Calculated properties

At the revPBE level, IrO2 in P42/mnm shows a density of states within about 0.2 eV of the Fermi level of 0.517 states/eV per atom.